Calculated properties

r2SCAN+rVV10 gives the band of the rock of CH3 bonded to Si (mixed with the antisymmetric Si-C stretch of CH3 bonded to Si; the 2nd highest in wavenumber of 3 such; 2 modes per cell) at the reacting site after the step O-H* + SiMe3(OEt) → O-SiMe3* + EtOH on amorphous SiO2 with 4.1 OH per nm² (1.5 nm² cell) (remark: such values missed their lab check in r2SCAN+rVV10; one small patch, and a learned potential made the glass; the product may have lower forms) a harmonic wave number of the lowest-energy mode in the band of 764 cm⁻¹ and a harmonic frequency ω of the band's highest-frequency mode of 771 cm⁻¹.